{"formula": "ordered Sn0.5Ge0.5S2", "case": "sheet", "xc": "PBE", "energy of formation [eV/atom]": -0.3}
{"formula": "Ga5InSb6", "sg": "No. 8", "xc": "PBE", "energy of formation [eV/atom]": -0.1}
{"formula": "GeSi7", "sg": "P-43m", "xc": "r2SCAN", "remark": "doubtful: it includes the strain energy of another functional's geometry", "energy of formation [eV/atom]": 0.0}
{"formula": "ordered Sn0.5Ge0.5", "sg": "No. 186", "xc": "PBE", "energy of formation [eV/atom]": 0.0}
{"formula": "delta-NTi", "experimental value": "formation enthalpy = -337.86 kJ/mol, or -1.7508 eV/atom (298 K)", "xc": "vdW-DF", "remark": "doubtful: it includes the strain energy of another functional's geometry", "energy of formation [eV/atom]": -1.9}
{"formula": "N3NbZr2", "sg": "No. 164", "xc": "PET-OMat-S (machine-learned potential)", "energy of formation [eV/atom]": -1.5}
{"formula": "NbWMo2Se8", "sg": "Imm2", "xc": "PET-OMAD-S (machine-learned potential)", "remark": "doubtful: it includes the strain energy of another functional's geometry", "energy of formation [eV/atom]": -0.7}
{"formula": "CMoNTa", "sg": "No. 156", "xc": "PBEsol", "energy of formation [eV/atom]": -0.6}
{"formula": "CdMnSSe", "sg": "R3m", "xc": "r2SCAN", "remark": "doubtful: it includes the strain energy of another functional's geometry", "energy of formation [eV/atom]": -0.8}
{"formula": "PtRuGeSi", "sg": "Pm", "xc": "PET-OMat-S (machine-learned potential)", "energy of formation [eV/atom]": -0.5}
{"formula": "ReS2Se2W", "sg": "No. 156", "xc": "rVV10", "remark": "doubtful: it includes the strain energy of another functional's geometry", "energy of formation [eV/atom]": -0.4}
{"formula": "1T-PdSe2", "xc": "optB88-vdW", "remark": "doubtful: it includes the strain energy of another functional's geometry", "energy of formation [eV/atom]": -0.3}
{"formula": "Br7Ga4", "sg": "No. 166", "xc": "LDA", "energy of formation [eV/atom]": -0.9}
{"formula": "Ca2S3Si2Te3", "sg": "No. 12", "xc": "LDA", "energy of formation [eV/atom]": -0.9}
{"formula": "HgMn2Te3", "sg": "No. 119", "case": "FM state", "xc": "PBE", "remark": "doubtful: it includes the strain energy of another functional's geometry", "energy of formation [eV/atom]": -0.1}
{"formula": "CMo2", "sg": "No. 227", "experimental value": "CMo2 (hexagonal, P63/mmc): formation enthalpy = -11 kcal/mol", "xc": "PBEsol", "energy of formation [eV/atom]": -0.1}